[HSE06] monoclinic HfO2, Li_i–Ca_Hf complex, in its lowest form at each charge (remark: not checked against measurements): formation energy relative to the unstrained crystal at -1.5% hydrostatic volume strain, charge -1, Fermi energy at the valence band edge = 184 meV, formation energy relative to the unstrained crystal at +1.5% hydrostatic volume strain, charge -1, Fermi energy at the valence band edge = -171 meV, change in defect formation energy at -2% biaxial strain in the (001) plane for charge state -1, with the Fermi level at the VBM = 424 meV, ΔEf (q = -1, EF = E_VBM) at -1% strain under uniaxial stress along [100] = 118 meV, ΔEf (q = -1, EF = E_VBM) at +1% strain under uniaxial stress along [100] = -123 meV
[HSE06] A-La2O3, O_i–Hf_La complex, in its lowest form at each charge (remark: not checked against measurements): formation energy relative to the unstrained crystal at -1.5% hydrostatic volume strain, charge -1, Fermi energy at the valence band edge = 81 meV, formation energy relative to the unstrained crystal at +1.5% hydrostatic volume strain, charge -1, Fermi energy at the valence band edge = -80 meV, change in defect formation energy at -2% biaxial strain in the (001) plane for charge state -1, with the Fermi level at the VBM = -212 meV, change in defect formation energy at +2% biaxial strain in the (001) plane for charge state -1, with the Fermi level at the VBM = 52 meV, E_form(ε = -1%) − E_form(ε = 0), uniaxial σ ∥ [100], q = -1, EF = EV, lowest-energy orientation = -53 meV, E_form(ε = +1%) − E_form(ε = 0), uniaxial σ ∥ [100], q = -1, EF = EV, lowest-energy orientation = -7 meV
[HSE06] diamond-cubic Ge in Fd-3m, Sb on Ge's site next to interstitial F, in its lowest form at each charge: ΔEf (q = 0) at a hydrostatic volume change ΔV/V0 = -1.5% = 115 meV, ΔEf (q = 0) at a hydrostatic volume change ΔV/V0 = +1.5% = -109 meV, ΔEf at -2% biaxial strain in the (001) plane, lowest-energy defect orientation, q = 0 = 202 meV, ΔEf at +2% biaxial strain in the (001) plane, lowest-energy defect orientation, q = 0 = -187 meV, formation enthalpy change of the defect in charge state 0 with uniaxial loading along [110] to -1% strain, preferred orientation = 47 meV, formation enthalpy change of the defect in charge state 0 with uniaxial loading along [110] to +1% strain, preferred orientation = -48 meV
[HSE06] monoclinic ZrO2, V_O–Ti_Zr complex, in its lowest form at each charge (remark: the supercell may bias an open shell's anisotropy; not checked against measurements): formation energy relative to the unstrained crystal at -1.5% hydrostatic volume strain, charge +1, Fermi energy at the valence band edge = -73 meV, formation energy relative to the unstrained crystal at +1.5% hydrostatic volume strain, charge +1, Fermi energy at the valence band edge = 55 meV, change in defect formation energy at -2% biaxial strain in the (001) plane for charge state +1, with the Fermi level at the VBM = -246 meV, change in defect formation energy at +2% biaxial strain in the (001) plane for charge state +1, with the Fermi level at the VBM = 103 meV, ΔEf (q = +1, EF = E_VBM) at -1% strain under uniaxial stress along [100] = -34 meV, ΔEf (q = +1, EF = E_VBM) at +1% strain under uniaxial stress along [100] = 29 meV
[HSE06] GaAs, Fe_Ga center, in its lowest form at each charge (remark: a doubtful electronic state): formation energy relative to the unstrained crystal at -1.5% hydrostatic volume strain, charge -1, Fermi energy at the valence band edge = 7 meV, formation energy relative to the unstrained crystal at +1.5% hydrostatic volume strain, charge -1, Fermi energy at the valence band edge = -8 meV, change in defect formation energy at -2% biaxial strain in the (001) plane for charge state -1, with the Fermi level at the VBM = -102 meV, change in defect formation energy at +2% biaxial strain in the (001) plane for charge state -1, with the Fermi level at the VBM = -170 meV, ΔEf (q = -1, EF = E_VBM) at -1% strain under uniaxial stress along [110] = -63 meV, ΔEf (q = -1, EF = E_VBM) at +1% strain under uniaxial stress along [110] = -33 meV
[HSE06] 4H-SiC, V_C–Si_C complex, in its lowest form at each charge (remark: not checked against measurements): ΔEf (q = 0) at a hydrostatic volume change ΔV/V0 = -1.5% = 266 meV, ΔEf (q = 0) at a hydrostatic volume change ΔV/V0 = +1.5% = -270 meV, formation energy at -2% (001) biaxial strain relative to the unstrained crystal, q = 0 = 658 meV, formation energy at +2% (001) biaxial strain relative to the unstrained crystal, q = 0 = -765 meV, formation enthalpy change of the defect in charge state 0 with uniaxial loading along [100] to -1% strain, preferred orientation = -12 meV, formation enthalpy change of the defect in charge state 0 with uniaxial loading along [100] to +1% strain, preferred orientation = -219 meV
[HSE06] diamond cubic Si in Fd-3m, S on Si's site next to Zn on Si's site, in its lowest form at each charge: ΔEf (q = 0) at a hydrostatic volume change ΔV/V0 = -1.5% = 7 meV, ΔEf (q = 0) at a hydrostatic volume change ΔV/V0 = +1.5% = -13 meV, ΔEf at -2% biaxial strain in the (001) plane, lowest-energy defect orientation, q = 0 = -8 meV, ΔEf at +2% biaxial strain in the (001) plane, lowest-energy defect orientation, q = 0 = -40 meV, formation enthalpy change of the defect in charge state 0 with uniaxial loading along [110] to -1% strain, preferred orientation = 0 meV, formation enthalpy change of the defect in charge state 0 with uniaxial loading along [110] to +1% strain, preferred orientation = -6 meV
[HSE06] alpha-Al2O3, Y_Al–Y_Al complex, in its lowest form at each charge (remark: not checked against measurements): ΔEf (q = 0) at a hydrostatic volume change ΔV/V0 = -1.5% = 621 meV, ΔEf (q = 0) at a hydrostatic volume change ΔV/V0 = +1.5% = -609 meV, formation energy at -2% (001) biaxial strain relative to the unstrained crystal, q = 0 = 1759 meV, formation energy at +2% (001) biaxial strain relative to the unstrained crystal, q = 0 = -1660 meV, formation enthalpy change of the defect in charge state 0 with uniaxial loading along [100] to -1% strain, preferred orientation = 290 meV, formation enthalpy change of the defect in charge state 0 with uniaxial loading along [100] to +1% strain, preferred orientation = -314 meV
[HSE06] wurtzite AlN in P63mc, O on N's site next to Zr on Al's site, in its lowest form at each charge (remark: not checked against measurements): formation energy relative to the unstrained crystal at -1.5% hydrostatic volume strain, charge +1, Fermi energy at the valence band edge = 162 meV, formation energy relative to the unstrained crystal at +1.5% hydrostatic volume strain, charge +1, Fermi energy at the valence band edge = -157 meV, change in defect formation energy at -2% biaxial strain in the (001) plane for charge state +1, with the Fermi level at the VBM = 337 meV, change in defect formation energy at +2% biaxial strain in the (001) plane for charge state +1, with the Fermi level at the VBM = -314 meV, E_form(ε = -1%) − E_form(ε = 0), uniaxial σ ∥ [100], q = +1, EF = EV, lowest-energy orientation = 40 meV, E_form(ε = +1%) − E_form(ε = 0), uniaxial σ ∥ [100], q = +1, EF = EV, lowest-energy orientation = -64 meV
[HSE06] ZnO, Li_Zn–Ag_Zn complex, in its lowest form at each charge (remark: the pair may not be bound; not checked against measurements): formation energy relative to the unstrained crystal at -1.5% hydrostatic volume strain, charge -2, Fermi energy at the valence band edge = 50 meV, formation energy relative to the unstrained crystal at +1.5% hydrostatic volume strain, charge -2, Fermi energy at the valence band edge = -62 meV, change in defect formation energy at -2% biaxial strain in the (001) plane for charge state -2, with the Fermi level at the VBM = 9 meV, change in defect formation energy at +2% biaxial strain in the (001) plane for charge state -2, with the Fermi level at the VBM = -105 meV, E_form(ε = -1%) − E_form(ε = 0), uniaxial σ ∥ [100], q = -2, EF = EV, lowest-energy orientation = -31 meV, E_form(ε = +1%) − E_form(ε = 0), uniaxial σ ∥ [100], q = -2, EF = EV, lowest-energy orientation = -44 meV
[HSE06] HfZrO4 in Pc, La on Hf's site next to a vacancy of O, an ordered alloy, in its lowest form at each charge (remark: the supercell may bias an open shell's anisotropy; not checked against measurements): ΔEf (q = 0) at a hydrostatic volume change ΔV/V0 = -1.5% = 182 meV, ΔEf (q = 0) at a hydrostatic volume change ΔV/V0 = +1.5% = -184 meV, formation energy at -2% (001) biaxial strain relative to the unstrained crystal, q = 0 = 279 meV, formation energy at +2% (001) biaxial strain relative to the unstrained crystal, q = 0 = -310 meV, strain-induced shift in formation energy for charge state q = 0, uniaxial stress along [100], ε = -1% = 52 meV, strain-induced shift in formation energy for charge state q = 0, uniaxial stress along [100], ε = +1% = -54 meV
[HSE06] wurtzite GaN in P63mc, Cd on Ga's site next to Sn on Ga's site, in its lowest form at each charge (remark: not checked against measurements): formation energy relative to the unstrained crystal at -1.5% hydrostatic volume strain, charge +1, Fermi energy at the valence band edge = 289 meV, formation energy relative to the unstrained crystal at +1.5% hydrostatic volume strain, charge +1, Fermi energy at the valence band edge = -281 meV, change in defect formation energy at +2% biaxial strain in the (001) plane for charge state +1, with the Fermi level at the VBM = -604 meV, E_form(ε = -1%) − E_form(ε = 0), uniaxial σ ∥ [100], q = +1, EF = EV, lowest-energy orientation = 162 meV, E_form(ε = +1%) − E_form(ε = 0), uniaxial σ ∥ [100], q = +1, EF = EV, lowest-energy orientation = -98 meV
[HSE06] quartz-type GeO2, Y_Ge–F_O complex, in its lowest form at each charge (remark: not checked against measurements): ΔEf (q = 0) at a hydrostatic volume change ΔV/V0 = -1.5% = 80 meV, ΔEf (q = 0) at a hydrostatic volume change ΔV/V0 = +1.5% = -85 meV, formation energy at -2% (001) biaxial strain relative to the unstrained crystal, q = 0 = 140 meV, formation energy at +2% (001) biaxial strain relative to the unstrained crystal, q = 0 = -180 meV, formation enthalpy change of the defect in charge state 0 with uniaxial loading along [100] to -1% strain, preferred orientation = -10 meV, formation enthalpy change of the defect in charge state 0 with uniaxial loading along [100] to +1% strain, preferred orientation = -61 meV
[HSE06] α-quartz SiO2, C_Si–C_Si complex, in its lowest form at each charge (remark: depends on the cell's size; the pair may not be bound; not checked against measurements): ΔEf (q = 0) at a hydrostatic volume change ΔV/V0 = -1.5% = -203 meV, ΔEf (q = 0) at a hydrostatic volume change ΔV/V0 = +1.5% = 189 meV, formation energy at -2% (001) biaxial strain relative to the unstrained crystal, q = 0 = -480 meV, formation enthalpy change of the defect in charge state 0 with uniaxial loading along [100] to -1% strain, preferred orientation = -139 meV, formation enthalpy change of the defect in charge state 0 with uniaxial loading along [100] to +1% strain, preferred orientation = 82 meV
[HSE06] beta-Si3N4 in P6_3/m, V_N–Ti_Si complex, in its lowest form at each charge (remark: not checked against measurements): formation energy relative to the unstrained crystal at -1.5% hydrostatic volume strain, charge +1, Fermi energy at the valence band edge = 2 meV, formation energy relative to the unstrained crystal at +1.5% hydrostatic volume strain, charge +1, Fermi energy at the valence band edge = -23 meV, change in defect formation energy at -2% biaxial strain in the (001) plane for charge state +1, with the Fermi level at the VBM = -124 meV, change in defect formation energy at +2% biaxial strain in the (001) plane for charge state +1, with the Fermi level at the VBM = -82 meV, E_form(ε = -1%) − E_form(ε = 0), uniaxial σ ∥ [100], q = +1, EF = EV, lowest-energy orientation = -68 meV, E_form(ε = +1%) − E_form(ε = 0), uniaxial σ ∥ [100], q = +1, EF = EV, lowest-energy orientation = -66 meV
[HSE06] sinoite (Si2N2O), P_Si–B_Si complex, in its lowest form at each charge (remark: the pair may not be bound; not checked against measurements): formation energy relative to the unstrained crystal at -1.5% hydrostatic volume strain, charge -2, Fermi energy at the valence band edge = 11 meV, formation energy relative to the unstrained crystal at +1.5% hydrostatic volume strain, charge -2, Fermi energy at the valence band edge = 12 meV, change in defect formation energy at -2% biaxial strain in the (001) plane for charge state -2, with the Fermi level at the VBM = 185 meV, change in defect formation energy at +2% biaxial strain in the (001) plane for charge state -2, with the Fermi level at the VBM = -31 meV, ΔEf (q = -2, EF = E_VBM) at -1% strain under uniaxial stress along [100] = -4 meV, ΔEf (q = -2, EF = E_VBM) at +1% strain under uniaxial stress along [100] = -2 meV